Calculated properties

At the r²SCAN+rVV10 level, EtSH adsorbed on GaN(0001), with three Cl for every four top Ga atoms (non-dissociative adsorption, θ = 0.95 nm⁻²) (remark: the slab has an unscreened polarization field) shows a closest nonbonded contact between adsorbate S and surface Cl of 3.52 Å.